mTASK predicts that GaBN2(11-20) [P3m1] (film thickness 7.2 Å) has an E_vac − E_CBM of 1.73 eV.